Simulation summary

Calculations on CaSb2O6 (C2/m) with r²SCANh yield a computed band gap of 3.46 eV. In the lab, CaSb2O6 (layered structure, P-31m) shows a band gap of 3.6 eV.

Calculations on Sc$_2$H$_2$ClBr$_3$ (P3m1) with HSE06+D3 yield a computed smallest direct gap of 3.848 eV.

With PET-OMAD-S (machine-learned potential), we obtain for Mo$_3$AsP$_2$ (R32) a transverse speed of sound in a polycrystal of 3.600 km/s and an elastic Debye temperature of 488.4 K.

Calculations on CaSnSSe (Pmm2) with WC (remark: doubtful) yield a volume of 24.8 Å³/atom.

With rev-vdW-DF2, we obtain for TiMoAl (P6$_3$/mmc) (remark: doubtful: it includes the strain energy of another functional's geometry) a formation energy of -0.27 eV/atom.

With DFT-PBEsol, we obtain for BeCd$_4$S$_2$Se$_3$ (R3m) a volume of 24.5 Å³/atom.

Calculations on Sr$_2$MoWO$_8$ (I$\bar{4}$) with DFT-r2SCAN yield a hole mass (harmonic mean over directions) of 2.527 m_e, a highest zone-centre vibration of the computed cell of 930.7 cm⁻¹ and an energy of mixing from SrWO4 and SrMoO4 in the I41/a structure of 0.146 meV/atom.

With DFT-PBEsol, we obtain for LaNi$_3$Ag$_2$ (Cmmm) a lowest optical phonon at the zone centre (negative if imaginary) of 70.01 cm⁻¹, an electron-phonon coupling constant λ of 0.192 and an electrons' mean free path at 300 K of 8.533 nm.

With DFT-HSE06, we obtain for K$_2$InCl$_5$ (C2) (with the lattice vectors of K$_2$InBr$_5$) a computed smallest direct gap of 5.035 eV.

Calculations on La$_2$AgAuO$_6$ (Pm) with DFT-r2SCAN yield a formation energy of -2.04 eV/atom.

With DFT-PBEsol, we obtain for Be$_4$Se$_3$O (P$\bar{4}$3m) (uniaxial strain ∥ [110]: +2%) a lowest optical phonon at the zone centre (negative if imaginary) of 142.1 cm⁻¹, a mean electronic relative permittivity of 6.177 and a long-wavelength refractive index (mean over directions) of 2.485.

With GFN1-xTB (tight binding), we obtain for ScAl$_4$P$_5$ (I$\bar{4}$) a volume of 21.4 Å³/atom.